First-principles data

1. cubic Hf3 Sn1 (Pm-3n, No. 223): HSEsol atomic volume 21.2 Å^3/atom